Computed values

LiMgFeF6 (P312)
functional: r2SCAN+U
formation energy per atom: -3.1 eV/atom

TbRhBi (Pnma), no spin
functional: DFT-r2SCAN
mass density: 11.61 g/cm3
density of states at the Fermi level: 0.508 per eV per atom

ZrBe2C2 (P-3m1)
functional: r2SCAN+rVV10
average volume per atom: 9 Å³/atom

K4LiTlSn3 (Cc)
functional: DFT-PBE
formation energy per atom: -0.3 eV/atom

AuMo2S4Cl (Pmm2)
functional: r2SCAN+rVV10
formation energy per atom: -0.8 eV/atom

Rb3LaF6 (P21/c)
functional: DFT-r2SCAN
mass density: 3.80 g/cm3
energy relative to competing phases: 44 meV/atom
energy of cohesion: 4.65 eV/atom

MnTcO4 (Pnc2)
functional: DFT-r2SCAN
computed minimum direct band gap: 0.24 eV

Sr2CaNpN4 (Fmm2)
functional: DFT-r2SCAN
max. atomic moment: 1.05 Bohr magnetons
magnetization: 0.00 T
ferromagnetic stabilization energy relative to the lowest competing magnetic order: -22 meV per magnetic atom